Calculated properties

At the r2SCAN+rVV10 level, Ge$_{2}$P$_{4}$Sr$_{3}$ (P2$_{1}$/c) (T = 300 K) shows a frequency below which heat is carried (50%) of 47 cm-1 and a frequency below which heat is carried (90%) of 85 cm-1.
At the r2SCAN+U level, Cs$_{2}$F$_{6}$MnNa (I4/mmm) (T = 300 K) shows a frequency below which heat is carried (50%) of 40 cm-1 and a frequency below which heat is carried (90%) of 187 cm-1.
According to r2SCAN+rVV10, AsAuO$_{2}$ (C2) (T = 600 K) has a frequency below which heat is carried (50%) of 38 cm-1 and a frequency below which heat is carried (90%) of 229 cm-1.
According to r2SCAN, spinel mercury indium sulfide (T = 300 K) has a frequency below which heat is carried (50%) of 38 cm-1 and a frequency below which heat is carried (90%) of 141 cm-1.
At the r2SCAN level, InAlP2 (P-4m2) (at 300 K) shows a frequency below which heat is carried (50%) of 56 cm-1 and a frequency below which heat is carried (90%) of 154 cm-1.
According to r2SCAN+U, BiFeIn2O6 (R3) (at 600 K) has a frequency below which heat is carried (50%) of 44 cm-1 and a frequency below which heat is carried (90%) of 158 cm-1.
At the r2SCAN level, InNbNi (F-43m) (T = 300 K) shows a frequency below which heat is carried (50%) of 78 cm-1 and a frequency below which heat is carried (90%) of 172 cm-1.
According to r2SCAN, O$_{5}$ReSm$_{2}$ (P4/n) (T = 600 K) has a frequency below which heat is carried (50%) of 48 cm-1 and a frequency below which heat is carried (90%) of 340 cm-1.
According to r2SCAN+rVV10, As$_{3}$Ge$_{3}$K (Pnma) (T = 600 K) has a frequency below which heat is carried (50%) of 44 cm-1 and a frequency below which heat is carried (90%) of 112 cm-1.
According to r2SCAN, GaTaO4 (C2/m) (at 600 K) has a frequency below which heat is carried (50%) of 58 cm-1 and a frequency below which heat is carried (90%) of 265 cm-1.
According to r2SCAN+U, NaTiF4 (Pbcn) (at 300 K) has a frequency below which heat is carried (50%) of 63 cm-1 and a frequency below which heat is carried (90%) of 359 cm-1.
At the r2SCAN level, K3B6O10Br (R3m) (at 300 K) shows a frequency below which heat is carried (50%) of 65 cm-1 and a frequency below which heat is carried (90%) of 448 cm-1.